Calculated properties

Crystal, System, Functional, Remark, Shortest Cl–Mo bond length to the surface [angstrom], Cl-Mo bond length to surface (max) [angstrom], Height relative to the topmost heavy atom of the surface before adsorption [angstrom]
clean Mo(110) surface, "Cl atom (bonded to 3 Mo of the surface; one of 3 alike) of reacted Si(nPr)Cl3 (split into C3H7Si (on Mo) and 3 × Cl (on Mo)), coverage 0.89 × 10¹⁴ cm⁻²", r2SCAN+rVV10, other products may be lower, 2.49, 2.59, 2.0